r2SCAN meta-GGA run on Gd2Mo2O7 (Fd-3m) finished: equilibrium crystal shape (ECS) elongation = 1, flatness of the equilibrium crystal shape = 1, Wulff-shape surface energy Σγ_hkl A_hkl/ΣA_hkl = 1.135 J/m², formation energy E_f of 5 nm NPs = -2.727 eV per atom
r2SCAN meta-GGA run on rhombohedral ordered Ga1.5Al0.5O3 (R-3, No. 148) finished: equilibrium crystal shape (ECS) elongation = 1, flatness of the equilibrium crystal shape = 1.39, Wulff-shape surface energy Σγ_hkl A_hkl/ΣA_hkl = 1.48 J/m², formation energy E_f of 5 nm NPs = -2.256 eV per atom
r2SCAN meta-GGA run on orthorhombic Sr4Ti4O11 (Amm2, No. 38) (remark: with most of the surface rearranged) finished: equilibrium crystal shape (ECS) elongation = 1.04, flatness of the equilibrium crystal shape = 1.069, area fraction of the dominant facet family in the Wulff shape = 33 %, Wulff-shape surface energy Σγ_hkl A_hkl/ΣA_hkl = 1.13 J/m², formation energy E_f of 5 nm NPs = -3.206 eV per atom, equilibrium morphology sphericity = 0.96
r²SCAN+rVV10 run on cubic CoSbS (P213, No. 198) finished: equilibrium crystal shape (ECS) elongation = 1, flatness of the equilibrium crystal shape = 1, Wulff-shape surface energy Σγ_hkl A_hkl/ΣA_hkl = 1.261 J/m², formation energy E_f of 5 nm NPs = -0.220 eV per atom
r²SCAN+rVV10 run on tetragonal BiSc4Te3 (I4/mmm, No. 139) finished: equilibrium crystal shape (ECS) elongation = 1, flatness of the equilibrium crystal shape = 1.11, area fraction of the dominant facet family in the Wulff shape = 64 %, Wulff-shape surface energy Σγ_hkl A_hkl/ΣA_hkl = 0.56 J/m², formation energy E_f of 5 nm NPs = -1.056 eV per atom, equilibrium morphology sphericity = 0.80
r2SCAN meta-GGA run on tetragonal FeCuSb (P4/nmm, No. 129) finished: equilibrium crystal shape (ECS) elongation = 1, flatness of the equilibrium crystal shape = 2.016, area fraction of the dominant facet family in the Wulff shape = 37 %, Wulff-shape surface energy Σγ_hkl A_hkl/ΣA_hkl = 0.75 J/m², formation energy E_f of 5 nm NPs = 0.148 eV per atom, equilibrium morphology sphericity = 0.88
r2SCAN meta-GGA run on CaIn2 (P63/mmc) finished: equilibrium crystal shape (ECS) elongation = 1, flatness of the equilibrium crystal shape = 1.06, area fraction of the dominant facet family in the Wulff shape = 53 %, Wulff-shape surface energy Σγ_hkl A_hkl/ΣA_hkl = 0.81 J/m², formation energy E_f of 5 nm NPs = -0.422 eV per atom, equilibrium morphology sphericity = 0.96
r2SCAN meta-GGA run on monoclinic Sr2CaReO6 (P21/c, No. 14) finished: equilibrium crystal shape (ECS) elongation = 1.06, flatness of the equilibrium crystal shape = 1.03, area fraction of the dominant facet family in the Wulff shape = 21 %, Wulff-shape surface energy Σγ_hkl A_hkl/ΣA_hkl = 1.09 J/m², formation energy E_f of 5 nm NPs = -2.639 eV per atom, equilibrium morphology sphericity = 0.95
r²SCAN+rVV10 run on trigonal Li2TeCl6 (P-31m, No. 162) finished: equilibrium crystal shape (ECS) elongation = 1, flatness of the equilibrium crystal shape = 2.28, area fraction of the dominant facet family in the Wulff shape = 41 %, Wulff-shape surface energy Σγ_hkl A_hkl/ΣA_hkl = 0.17 J/m², formation energy E_f of 5 nm NPs = -1.347 eV per atom, equilibrium morphology sphericity = 0.85
r²SCAN+rVV10 run on cubic ordered Mg0.25Hg0.75Se (P-43m, No. 215) finished: equilibrium crystal shape (ECS) elongation = 1, flatness of the equilibrium crystal shape = 1, area fraction of the dominant facet family in the Wulff shape = 100 %, Wulff-shape surface energy Σγ_hkl A_hkl/ΣA_hkl = 0.27 J/m², formation energy E_f of 5 nm NPs = -0.452 eV per atom
r2SCAN meta-GGA run on Hf3Zr9O4 (R32) finished: equilibrium crystal shape (ECS) elongation = 1.06, flatness of the equilibrium crystal shape = 1, Wulff-shape surface energy Σγ_hkl A_hkl/ΣA_hkl = 1.894 J/m², formation energy E_f of 5 nm NPs = -1.240 eV per atom, equilibrium morphology sphericity = 0.95
r2SCAN meta-GGA run on hexagonal HfZrCu2Ga2 (P-6m2, No. 187) finished: equilibrium crystal shape (ECS) elongation = 1, flatness of the equilibrium crystal shape = 1.14, Wulff-shape surface energy Σγ_hkl A_hkl/ΣA_hkl = 1.92 J/m², formation energy E_f of 5 nm NPs = -0.244 eV per atom, equilibrium morphology sphericity = 0.95